DFT results

[DFT (r2SCAN)] Sn2SeTe in P4/mmm, on the lattice of Ge2SeTe: mean nearest-neighbour (NN) spacing = 2.903 angstrom, average nearest-neighbor distance at the 6-coordinate Sn site = 2.904 angstrom
[r²SCAN+D3(BJ)] C14H4S12 in P-1, +2.4% biaxial strain in the (010) plane, other dimensions held: mean nearest-neighbour (NN) spacing = 1.439 angstrom, shortest bond length from H to its first coordination sphere = 1.085 angstrom, maximum first-shell H–neighbour separation r_max = 1.085 angstrom
[DFT (r2SCAN)] Y4PdPtN4 in Cmmm, on the lattice of La4PdPtN4: mean nearest-neighbour (NN) spacing = 2.176 angstrom, average nearest-neighbor distance at the 5-coordinate Y site = 2.563 angstrom
[DFT-PBEsol] LaAu2Si2 in P4/nmm, on the lattice of UAu2Si2: mean nearest-neighbour (NN) spacing = 2.603 angstrom, average nearest-neighbor distance at the 18-coordinate La site = 3.316 angstrom
[DFT (r2SCAN)] W2CoIr in Pmma, -2.25% biaxial strain in the (010) plane, other dimensions held: mean nearest-neighbour (NN) spacing = 2.608 angstrom, shortest bond length from Co to its first coordination sphere = 2.579 angstrom, maximum first-shell Co–neighbour separation r_max = 2.707 angstrom
[DFT-PBEsol] RbCrSe2 in R-3m, spins 90° spiral: mean nearest-neighbour (NN) spacing = 2.747 angstrom
[DFT (r2SCAN)] NbCu2CoAl2 in Pmma, +2% uniaxial strain along [010], other dimensions held: mean nearest-neighbour (NN) spacing = 2.504 angstrom, shortest bond length from Cu to its first coordination sphere = 2.461 angstrom, maximum first-shell Cu–neighbour separation r_max = 3.033 angstrom
[DFT (r2SCAN)] In5GaP4Sb2 in Pmm2, +1.6% biaxial strain in the (010) plane, other dimensions held: mean nearest-neighbour (NN) spacing = 2.621 angstrom, shortest bond length from P to its first coordination sphere = 2.479 angstrom, maximum first-shell P–neighbour separation r_max = 2.614 angstrom
[DFT-PBEsol] BaMn2PSb in I4mm, on the lattice of BaMn2PAs: mean nearest-neighbour (NN) spacing = 2.466 angstrom, average nearest-neighbor distance at the 4-coordinate Sb site = 2.505 angstrom
[DFT (r2SCAN)] RuCoPbO6 in P312, -2.25% uniaxial strain along [0001], other dimensions held: mean nearest-neighbour (NN) spacing = 1.923 angstrom, shortest bond length from Ru to its first coordination sphere = 1.913 angstrom, maximum first-shell Ru–neighbour separation r_max = 1.913 angstrom
[DFT (r2SCAN)] Ti8Al4CN3 in P-3m1, -3% uniaxial strain along [1-100], other dimensions held: mean nearest-neighbour (NN) spacing = 2.240 angstrom, shortest bond length from Al to its first coordination sphere = 2.799 angstrom, maximum first-shell Al–neighbour separation r_max = 3.000 angstrom
[DFT (r2SCAN)] PdNiSi in P4/nmm, on the lattice of PdNiGe: mean nearest-neighbour (NN) spacing = 2.374 angstrom, average nearest-neighbor distance at the 9-coordinate Si site = 2.499 angstrom
[r²SCAN+rVV10] V2SSe3 in Pmn21, +3% biaxial strain in the (001) plane, other dimensions held: mean nearest-neighbour (NN) spacing = 2.412 angstrom, shortest bond length from Se to its first coordination sphere = 2.455 angstrom, maximum first-shell Se–neighbour separation r_max = 2.651 angstrom
[r²SCAN+rVV10] α-PbO, +2% uniaxial strain along [110], other dimensions held: mean nearest-neighbour (NN) spacing = 2.326 angstrom, shortest bond length from Pb to its first coordination sphere = 2.326 angstrom, maximum first-shell Pb–neighbour separation r_max = 2.326 angstrom
[hybrid DFT (HSE06)] Ca2SeF2 in P-3m1, on the lattice of Ca2SF2: mean nearest-neighbour (NN) spacing = 2.398 angstrom, average nearest-neighbor distance at the 6-coordinate Se site = 2.856 angstrom
[DFT (r2SCAN)] Mg2AlTaO6 in R3, on the lattice of Mg2ScTaO6: mean nearest-neighbour (NN) spacing = 1.965 angstrom, average nearest-neighbor distance at the 6-coordinate Al site = 2.008 angstrom
[DFT (r2SCAN)] VOCl, isolated sheet, +2.4% biaxial strain in its plane: mean nearest-neighbour (NN) spacing = 2.125 angstrom, geometric thickness (center to center of the outermost atoms) = 5.104 angstrom, shortest bond length from Cl to its first coordination sphere = 2.389 angstrom, maximum first-shell Cl–neighbour separation r_max = 2.389 angstrom
[hybrid DFT (HSE06)] half-Heusler TiPtGe, +2.4% shear strain between [001] and [110]: mean nearest-neighbour (NN) spacing = 2.551 angstrom, shortest bond length from Pt to its first coordination sphere = 2.550 angstrom, maximum first-shell Pt–neighbour separation r_max = 2.585 angstrom
[DFT (r2SCAN)] PbMgS2 in P3m1, on the lattice of PbCdS2: mean nearest-neighbour (NN) spacing = 2.590 angstrom, average nearest-neighbor distance at the 4-coordinate Mg site = 2.522 angstrom
[DFT-PBEsol] Ni4AuSn in C2/m, on the lattice of Ni4CuSn: mean nearest-neighbour (NN) spacing = 2.514 angstrom, average nearest-neighbor distance at the 12-coordinate Au site = 2.571 angstrom
[DFT-PBEsol] BaFeSeO6 in C2, spins up-up-down-down: mean nearest-neighbour (NN) spacing = 1.925 angstrom
[rev-vdW-DF2] Sr2N in R-3m, on the lattice of Ba2N: mean nearest-neighbour (NN) spacing = 2.665 angstrom, average nearest-neighbor distance at the 3-coordinate Sr site = 2.665 angstrom
[DFT (r2SCAN)] Y2ScInN4 in Pmmm, on the lattice of Y2ScGaN4: mean nearest-neighbour (NN) spacing = 2.319 angstrom, average nearest-neighbor distance at the 6-coordinate In site = 2.383 angstrom
[DFT-PBEsol] Ti3CrB4 in R-3m, on the lattice of Ti3CrC4: mean nearest-neighbour (NN) spacing = 2.094 angstrom, average nearest-neighbor distance at the 6-coordinate B site = 2.112 angstrom